We ran PBE+D3(BJ) on YTeCl (space group P63mc) and found that its formation energy is -1.76 eV per atom. When ordered Mg0.75Zn0.25O (space group P-6m2, #187) is calculated with DFT (PBEsol), the formation energy is -2.43 eV per atom.